First-principles data

formula; case; method; remark; result
H-transfer step from adsorbed SiH4 to the Ru(10-15) surface, SiH4* → SiH3* + H*; -; harmonic transition-state theory on r2SCAN+rVV10//rev-vdW-DF2; "the same calculation in rev-vdW-DF2 missed its lab check on barriers; it probably has a faster way to split; no saddle, as the path falls straight to the products; a reactant or product has no intact minimum"; log10(k_rev/s⁻¹) at 300 °C, per site at unit coverages 10.3
IrCp adsorbed on Ir(111) precovered with 5.8 O per nm²; 1.03 nm² cell; RPBE//rev-vdW-DF2; the same calculation in rev-vdW-DF2 missed its lab check on clean surfaces; "formation energy referenced to solid Ir and gas-phase CH4 and H2 6.38 eV; change in adsorption energy relative to the clean surface (positive = weaker binding) 0.32 eV"
N adatom on freestanding monolayer WS2; coverage 0.72 per nm², reacted: NS (with S from the surface, on W); r2SCAN+rVV10; "not checked against measurements; other products may be lower"; reaction energy for chemisorption from the gas, with reaction at the surface (negative = exothermic) -2.68 eV
clean (111) surface of copper; "reaction HfCl4 → HfCl3* + Cl* at a full inhibitor layer of 1,3-dimethylimidazol-2-ylidene (bound by IMe → C5H7N2* + ½ H2; 3.4 per nm²), less one molecule per cell,, 1.48 nm² cell"; rev-vdW-DF2//r2SCAN+rVV10; "not checked against measurements; the inhibitors move aside, over an unknown barrier"; "transition-state energy referenced to the reactants at infinite separation -0.34 eV; barrier height measured from the adsorbed state 0.40 eV; ETS(inhibited) − ETS(uninhibited), each at its best site 0.30 eV; reaction energy to the adsorbed products, relative to the separated reactants -0.73 eV"
gas-phase reaction SiCp(OMe)3 → Si(OMe)3 + Cp; -; CCSD(T)//PBE0-D3(BJ); not checked against measurements; enthalpy of bond dissociation at 298 K 338.1 kJ mol⁻¹
pristine molybdenum (110) substrate; "O atom (in C5O5W; bonded to C, and to 3 Mo of the surface) of the adsorbed product of the step W(CO)6 → W(CO)5* + CO*, coverage 0.89 per nm²"; r2SCAN ΔSCF on r2SCAN+rVV10 geometries; "its lab check passed, but had no case like this; the product may have lower forms"; O 1s core-level binding energy (CLBE, Fermi-level reference, aligned to one measured peak) 531.74 eV
one In atom on a free-standing octahedral (1T) HfSe2 monolayer missing one Se atom from the upper face and a nearest Se atom from the lower face; -; HSE06+rVV10 on r2SCAN+rVV10 geometries; "not checked against measurements; may not be converged; the empty opening is metastable"; cross-layer diffusion barrier starting at the landing site 0.72 eV
a-Si2N2O; reaction Si-O + HCl → Si-Cl + H-O of one molecule with one Si-O bond, lowest found in a search over such bonds; PBE0-D3(BJ) on r2SCAN+rVV10 geometries; "the same calculation in r2SCAN+rVV10 missed its lab check on reaction energies; a learned potential made the glass; the attacked bond doesn't fully break"; energy of reaction from the separated gas molecule and glass, negative when energetically favored -0.40 eV
Zn-site-doped ZnO (P63mc, [Mg]/([Mg]+[Zn]) = 6.25%, N_Mg = 2.6×10²¹ cm⁻³); periodic array of neutral dopants, at the undoped r2SCAN lattice, no spin-orbit coupling; LAK on r2SCAN geometries; the same calculation in HSE06 missed its lab check; calculated bandgap shift upon doping, measured between the host-like band edges 0.134 eV
amorphous Si3N4 with surface densities of 4.3 NH2 and 4.3 NH per nm²; "reaction [C2F3O2]* + MoCl5 → Cl* + [C2F3O2]MoCl4 at a full inhibitor layer of CF3COOH (bound by CF3COOH + NH2* → C2O2F3* + NH3; 3.4 per nm²), 1.16 nm² cell"; r2SCAN+rVV10; "one patch of a glass that a learned potential made; the slab has a lower form"; "partial charge of the reacting Si atom at the transition state from Bader analysis 3.06 e; partial charge of the reacting O atom at the transition state from Bader analysis -1.28 e; partial charge of the reacting Mo atom at the transition state from Bader analysis 2.13 e; partial charge of the reacting Cl atom at the transition state from Bader analysis -0.53 e"
one Rh atom on free-standing pristine monolayer InSe; where it lands, in a periodic sheet of 64 atoms; r2SCAN+rVV10; -; "ε_HOMO relative to E_vac on the atom's side -5.76 eV; ε_LUMO relative to E_vac on the atom's side -4.74 eV"
amorphous Ga2O3; "O atom (bonded to 3 Ga; 3.75 Å from the defect) at an O vacancy holding two H (charge 0; as two H on metals; the missing O was bonded to 3 Ga; nearest metals Ga at 1.6 Å, Ga at 1.8 Å, Ga at 2.7 Å, Ga at 2.8 Å and Ga at 3.4 Å)"; DFT (r2SCAN); "such values missed their lab check; a learned potential made the glass"; "¹⁷O quadrupolar coupling constant C_Q 5.97 MHz; ηQ 0.46"
Co(CO)2(ads) → Co(CO)(ads) + CO(ads) on mixed-terminated (Co/Si) CoSi2(110); -; r2SCAN+rVV10//rev-vdW-DF2; "the same calculation in rev-vdW-DF2 missed its lab check; no saddle was found on the path"; maximum energy along the proposed reaction path, relative to the adsorbed reactant 0.19 eV
RuCp2 adsorbed on α-cristobalite SiO2(101) with 4.9 single silanols per nm²; coverage 0.61 per nm², intact; RPBE-D3//r2SCAN+rVV10; the same calculation in r2SCAN+rVV10 missed its lab check; E_slab+ads − E_slab − E_ads,free -0.73 eV
monoclinic (P21/c) ZrO2 with Y on 6.25% of the cation sites and compensating vacancies on 1.56% of the O sites; clamped to the polar phase's (001) plane at +3% biaxial strain, in its own lowest orientation, one quasi-random Zr30Y2O63 cell; DFT-LDA; not checked against measurements; calculated energy band gap (counting any defect levels) 3.56 eV
an isolated pair of neutral Ar and Ge atoms; lowest electronic state found, the interaction energy over the bare nuclei's repulsion; scalar-relativistic r2SCAN; not checked against measurements; "screening function at an interatomic distance of 1.8 Å 0.000874; screening function at an interatomic distance of 2 Å 0.000428; screening function at an interatomic distance of 2.2 Å 0.000194; screening function at an interatomic distance of 2.4 Å 7.43e-05; screening function at an interatomic distance of 2.6 Å 1.58e-05; screening function at an interatomic distance of 2.8 Å -1.01e-05"